- Ba2CuO3 (Immm), N substituting for O (next to 1 Cu), 16.7% N: vdW-DF3-opt1 density of states within about 0.4 eV of the Fermi level 0.294 states/eV per atom